Simulation summary

r2SCAN+rVV10 predicts that the reaction O-[C4H12NSi]* + HfCl4 → O-HfCl3* + [C4H12NSi]Cl* at a full inhibitor layer of bis(dimethylamino)dimethylsilane (bound by SiMe2(NMe2)2 + H* → SiC4H12N* + C2H7N; 2.0 per nm²) on a-TiO2 (4.1 OH/nm²) (lateral cell area: 1.46 nm²) (remark: one patch of a glass that a learned potential made) has a net Bader charge of the reacting O atom at the TS of -1.33 e, a net Bader charge of the reacting Si atom at the TS of 2.98 e, a net Bader charge of the reacting Hf atom at the TS of 2.54 e and a net Bader charge of the reacting Cl atom at the TS of -0.72 e. LAK on r2SCAN geometries gives an O atom (bonded to 1 In, 1 Ga and 1 Zn; 3.69 Å from the defect) at an O vacancy (charge +2; the missing O was bonded to 1 Ga and 2 Zn; nearest metals Zn at 2.1 Å, Zn at 3.1 Å, Zn at 3.3 Å, Zn at 3.4 Å and In at 3.4 Å) in a-InGaZnO4 at a low density of 5.24 g/cm³ (remark: such values missed their lab check; a learned potential made the glass; includes a lasting rearrangement of the glass) a ¹⁷O quadrupole coupling constant (C_Q) of 4.05 MHz. DFT (r2SCAN) predicts that the Te–vacancy pair (V_Si–Te_Si) in c-silicon (net magnetization 1 μB (q = +1), 2 μB (q = 0)) (remark: the spin is unsure; this method missed its lab check) has a (0/+) defect level above the top of the valence band of 0.27 eV and a donor ionization energy (0/+) of 0.50 eV. PBE0-D3(BJ)//ωB97X-D3(BJ) predicts that gaseous ZnEt(vinyl) (name: ethyl(vinyl)zinc) (remark: not checked against measurements; the ion is at best metastable) has an adiabatic electron affinity of -0.31 eV and a VDE (anion) of 0.31 eV. rev-vdW-DF2 predicts that diffusion of the Cu self-interstitial in bulk θ-CuAl2 (remark: the same calculation in r2SCAN missed its lab check) has a diffusion barrier of 0.59 eV. a collision-limit estimate on CCSD(T)//PBE0-D3(BJ) gives the gas-phase reaction WF5(OtBu) → WF5 + OtBu (remark: not checked against measurements) a log10 of the upper-bound first-order rate constant (s⁻¹) in the high-pressure limit at 200 °C of -25.5, a log10 of the upper-bound first-order rate constant (s⁻¹) in the high-pressure limit at 300 °C of -17.5 and a log10 of the upper-bound first-order rate constant (s⁻¹) in the high-pressure limit at 400 °C of -12.0. HSE06-D3(BJ)//r2SCAN+rVV10 gives the reaction AsH3(g) + CH3* → AsH2* + CH4(g) (exchange with a surface group; the molecule's H atom bonds to the surface group's C atom, and the rest of the molecule stays on the surface) at a surface Al atom on otherwise clean AlAs(110) (a neighbouring As bears H, 1.36 nm² cell) (remark: not checked against measurements; the barrier may be largely the molecule's release from another site) an activation energy with respect to the adsorbed reactant of 1.75 eV, a transition state energy with respect to the isolated reactants of 0.62 eV and a reverse barrier from the adsorbed products of 1.52 eV. PBE0-D3(BJ) predicts that gaseous GaMe2(SiH3) has a r(Ga-C) between the central atom and the ligand of 1.964 Å, a r(Ga-Si) between the central atom and the ligand of 2.411 Å, an IAO atomic charge at the Ga centre of 0.71 e and a net Bader charge on the Ga center of 1.02 e. LAK + Boltzmann transport with a constant mean free path predicts that Lu2MgGe2 (P4/mbm) (after r2SCAN structural relaxation) (remark: the same calculation in r2SCAN missed its lab check) has a low-field Hall coefficient R0 for H ∥ a at T = 295 K of -2.33 ×10⁻¹⁰ m³/C, an ordinary Hall resistivity per unit field ρH/B at 295 K for weak B along c (negative for electron-like conduction) of 15.3 ×10⁻¹⁰ m³/C and an ordinary RH at 295 K (low-field limit, directional average, negative if electron-like) of 3.54 ×10⁻¹⁰ m³/C. r2SCAN+rVV10 predicts that an unsupported (011) nanosheet comprising 8 cationic layers of m-Hf0.5Zr0.5O2 (P21/c) (alternate-plane Hf/Zr ordering, ε_biaxial = +1.5%, bare surfaces) (remark: not checked against measurements) has an in-plane σ_bulk parallel to the 5.18 Å cell edge at the same strain (σ > 0 in tension) of 4.60 GPa, a σ22 for bulk material strained to match the film (axis 2 in-plane and perpendicular to the 5.18 Å cell edge, tension positive) of 4.57 GPa, an absolute off-diagonal in-plane stress σxy of the equally strained bulk crystal (x ∥ 5.18 Å lattice vector) of 0.61 GPa, a σ_surf along the 5.18 Å cell vector (tension-positive convention) of -2.56 N/m, a surface stress component perpendicular to the 5.18 Å axis (positive in tension) of 1.23 N/m and a shear surface stress abs(f12) (axis 1 along the 5.18 Å lattice vector) of 0.32 N/m. r2SCAN+rVV10 gives tetragonal (P42/nmc) Hf0.5Zr0.5O2 with Ca on 6.25% of the cation sites and compensating vacancies on 3.12% of the O sites (clamped to the polar phase's (001) plane at -2% biaxial strain, in its own lowest orientation, one quasi-random Hf15Zr15Ca2O62 cell) (remark: not checked against measurements; the tetragonal cell is distorted, and is tetragonal only on average) a min(apc, bpc, cpc) of 4.944 Å, a pseudocubic lattice parameter bpc, with apc ≤ bpc ≤ cpc of 5.152 Å and a pseudocubic long-axis length of 5.191 Å. B2GP-PLYP-D3(BJ)//ωB97X-D3(BJ) predicts that the electron-impact fragmentation of SiHF gas into the cation SiF⁺ and the atomic anion H⁻ (remark: not checked against measurements) has a minimum energy thermochemically required for the reaction at 0 K of 9.88 eV. CCSD(T)//ωB97X-D3(BJ) gives the gas-phase dissociative ionization e⁻ + tBuSH → tBu⁺ + SH + 2 e⁻ (parent molecule: tert-butanethiol) (remark: not checked against measurements) a minimum energy thermochemically required for the reaction at 0 K of 9.88 eV. r2SCAN + Boltzmann transport predicts that bcc molybdenum with its (211) face coated by a thin layer of melt-quenched SiO2 (39 atoms/nm² layer, averaged over 2 samples, 146 Å² surface cell) (remark: this method missed its lab check; a learned potential made the layer) has a degree of diffuse electron scattering, 1 - p (0 when purely specular) of 0.726, a resistivity size-effect coefficient per surface, Δρ × t, thick-film limit, average over current directions of 8.33 μΩ cm nm, a surface-scattering contribution to the resistivity–thickness product per surface, thick-film limit, current along [1-1-1] of 7.38 μΩ cm nm and a surface-scattering contribution to the resistivity–thickness product per surface, thick-film limit, current along [01-1] of 9.28 μΩ cm nm. DFT (r2SCAN) gives interstitial H in amorphous In-Ga-Zn-O with an In:Ga:Zn atomic ratio of 4:1:1 (hydroxyl O bridging two In at 2.14 and 2.27 Å and one Zn at 2.21 Å, 1.89 Å between H and the next-closest O, defect in the -1 state) (remark: a learned potential made the glass; this method's wavenumbers just missed their lab check) a harmonic ν(O-H) of 3330 cm⁻¹, a d(O–H) of 0.984 Å and a Bader charge on H of 0.58 e. HSE06-D3(BJ)//r2SCAN+rVV10 predicts that the etch step (*O)2SiF2 + HF(g) + HF(g) → (*O)SiF3 + *OH + HF(g) (HF breaking the Si-O back bond, with a second HF as the proton's relay; once the site has reacted with 1 HF) on amorphous SiO2 with 1.4 × 10¹⁴ free OH groups/cm² (site: Si, initial bonds: F 1.58 Å, F 1.58 Å, O 1.59 Å, O 1.60 Å, bond broken: 1.60 Å, cell area: 1.45 nm²) (remark: not checked against measurements; one patch of a glass that a learned potential made; one site of one small amorphous model; the surface is metastable, as it has a lower form) has an energy of the separated products relative to the separated reactants of -0.33 eV, a net energy change from separated reactants to separated products at the best site located of -0.55 eV and a ΔE (separated reactants → adsorbed products) of -0.78 eV.